Calculated properties

* Co at the Σ19 (331)[1-10] symmetric tilt grain boundary in fcc Cu, substituting for Cu, 0.9 solute atoms per nm²: DFT (PBEsol) (remark: the solute's site lies off the boundary plane) Co dopant magnetic moment 1.20 μB